Computed values

Mg3Cd2ZnS6 (P3m1) by r2SCAN => calculated largest gap near E_F 2.247 eV, calculated energy separation between the highest filled and lowest empty states 2.247 eV
(1 0 0) Ta2Mo surface (C2/m), 4.0 Å thick film by PBEsol => surface formation energy 3.20 J m-2
Mg2Rh3In (P4/mmm), Sn substituting for In (Sn(In)), sublattice concentration 1/4 by r2SCAN => density of states within about 0.4 eV of the Fermi energy 0.392 states/eV per atom
LaInZnTe2Se (Pm) by PBEsol => electron effective mass m* 0.25 m0
(1 0 0) KAuCl2 surface (C2/m), 16.3 Å thick film by PBEsol => valence band maximum below the vacuum level 6.38 eV
(1 1 0) RuIr4 surface (I4/m), 4.3 Å thick film by r2SCAN => average nearest-neighbor distance 2.566 angstrom, slab thickness between the outermost nuclei 3.101 angstrom, shortest interatomic distance 2.560 angstrom
(11-20) TlCrVI6 surface (P312), 3.5 Å thick film by PBEsol (remark: doubtful: a label or description may not fit the structure that was computed) => valence band maximum below the vacuum level 4.98 eV
Ta2Nb9 (C2/m) by MACE-MPA-0 (machine-learned potential) => heat of formation 0.00 eV per atom
ZrAuGa2 (P4/mmm), neutral Ga vacancy defect (Vac(Ga)), 32-site supercell by MS0 => density of states within about 0.4 eV of the Fermi energy 0.424 states/eV per atom
In5P2As3 (I-4m2), (100) surface, 6.4 Å film by LDA => valence band maximum below the vacuum level 5.20 eV
CdZnSeTe (Pm), Li substituting for Cd (site 2 of 2), 1 in 8 by r2SCAN => calculated largest gap near E_F 1.288 eV, calculated energy separation between the highest filled and lowest empty states 0.000 eV
(1 0 1) Mg4HfAg5 surface (P4/mmm), 12.5 Å thick film by r2SCAN => E_vac − E_F 3.84 eV
Ti2CoCu (Fm-3m) by PET-OMat-S (machine-learned potential) => G_H 29.85 GPa, E_Hill 83.83 GPa, elastic constant C11 168.8 GPa, elastic constant C12 134.7 GPa, elastic constant C44 43.45 GPa, isotropic Poisson ratio (VRH) 0.404
Rh7Co2 (P-31m) by PBEsol+DMFT (remark: not the ground state) => largest local d moment surviving at long times in the paramagnet 0.920 Bohr magnetons, largest equal-time local magnetic moment of any d shell 1.733 Bohr magnetons, mass enhancement m*/m 1.660
Al8N4P2SbAs (Pm) by r2SCAN => volume per atom 15.5 A^3/atom
In3SeF7, neutral F vacancy (site 1 of 3) in a sheet, 33-atom cell by HSE06 (remark: doubtful) => valence band maximum below the vacuum level 4.47 eV
La4AgGa (P4/mcc), Hf substituting for La, 1 in 16 by PBEsol => substitution energy E_sub 0.84 eV
Sc4C3 (I-43d) by r2SCAN => onset energy of strong light absorption (abs. coeff. 10/μm) 1.477 eV, 589 nm reflectivity 45.53 %, index of refraction at 589 nm 4.378, index of refraction at 193 nm 2.243, optical extinction coefficient at a wavelength of 193 nm 1.983
La4Au3Ag (Pm), Hf substituting for La (Hf(La)) (site 4 of 4), sublattice concentration 1/16 by r2SCAN+SOC => density of states within about 0.4 eV of the Fermi energy 0.822 states/eV per atom
LaSc3Al8 (Cm), neutral Al vacancy defect (Vac(Al)) (site 4 of 4), 36-site supercell by r2SCAN => density of states within about 0.4 eV of the Fermi energy 0.588 states/eV per atom
LaPtGe3 (I4mm), (100) surface, 9.0 Å film by PBEsol (remark: doubtful) => density of states within about 0.2 eV of the Fermi energy 0.298 states/eV per atom
Ga3AlAs2Sb2 (Pm), Zn substituting for Ga (site 3 of 3), 1 in 12 by PBEsol => substitution energy E_sub 0.45 eV
Pd5CuAl6 (P2/m), neutral O interstitial (O(i)), 24-site supercell by MVS => density of states within about 0.4 eV of the Fermi energy 0.244 states/eV per atom
V6AlSn (Pm-3) by HISS => density of states within about 0.4 eV of the Fermi energy 0.434 states/eV per atom, spin polarisation near the Fermi level -24.89 %, largest local magnetic moment (spin contribution) 0.376 Bohr magnetons, mixing energy relative to V3Sn and V3Al in the Pm-3n structure 7.045 meV atom⁻¹
antifluorite K2O by HSE06+BSE => binding energy of the first direct exciton 0.684 eV
In4Al2P5As (Pmm2), Pb substituting for Al (Pb(Al)) (site 1 of 2), sublattice concentration 1/4 by HSE06 => calculated energy separation between the highest filled and lowest empty states 0.000 eV
W2VReS8 (Pmm2), As substituting for S (As(S)) (site 4 of 4), sublattice concentration 1/16 by HSE06+D3(BJ) (remark: doubtful: it includes the strain energy of another functional's geometry) => substitution energy E_sub 2.11 eV
PdAl3 (Pnma) by r2SCAN => unit cell dimension a 6.708 angstrom, cell parameter along the b axis 7.718 angstrom, cell parameter along the c axis 5.015 angstrom
Sr3Ag2In9 (C2/m), neutral H interstitial (H(i)), 28-atom simulation cell, with respect to the elemental phases by r2SCAN => energy of formation 0.39 eV
(1 1 0) Mg3BN3 surface (P4/mmm), 10.9 Å thick film by PBEsol => calculated VBM–CBM gap 0.42 eV
ZrIr2In (I4/mmm) by PET-MAD-S 1.6 (machine-learned potential) => bulk elastic modulus 197 GPa
HfTaC2 (R-3m) by rev-vdW-DF2 => density of states within about 0.4 eV of the Fermi energy 0.269 states/eV per atom